First-principles data

Zn$_5$Te$_4$I$_2$ (P$\bar{4}$m2) | HSE06 | calculated least direct gap: 2.45 eV
CsSbO2 (Pbcm) | HSE06 | calculated least direct gap: 4.09 eV
Li4CaN2 (I41/amd) | HSE06 | calculated least direct gap: 2.44 eV
high-temperature hexagonal barium aluminum oxide | HSE06 | calculated least direct gap: 5.76 eV | density: 4.06 g/cm³ | energy above competing phases: -28 meV/atom; vs lab value: BaAl2O4 (P63): band gap 5.8 eV (approximate), density 3.99 g/cm³